cubic BaSnO3 (Pm-3m) / DFT (r2SCAN) / single-particle level of the hole polaron measured from the VBM: 0.96 eV / energy gain upon hole self-trapping: 0.22 eV
Na$_{3}$Ba$_{9}$Pd$_{2}$ (P$\bar{3}$m1) / DFT (r2SCAN) / density ρ: 3.33 g/cm^3 / energy above the convex hull of competing phases: 14 meV per atom / cohesive energy per atom: 2.33 eV atom⁻¹ / density of states at the Fermi level: 0.82 per eV per atom
Hf$_{36}$CoSi$_{17}$C$_{18}$ (Amm2) / DFT (r2SCAN) / formation energy from the elements: -0.83 eV atom⁻¹
cubic perovskite SrTaO$_{3}$, native O interstitial / DFT (r2SCAN) / interstitial oxygen binding energy: 4.33 eV / change in cell volume induced by one extra oxygen atom: -4.6 Å³ / total magnetic moment of the cell with one extra O atom relative to the pristine cell: 0.00 Bohr magnetons